Q: What does r2SCAN give for C_3≡C• dangling bond near the interface of SiO2 on diamond(111) (0.9 Å into the diamond from interface 2) (remark: one site in one model; shallow levels aren't counted)?
A: The stable charge with the Fermi level at the VBM of diamond is 0.00 e and the stable charge with the Fermi level at the CBM of diamond is -1 e.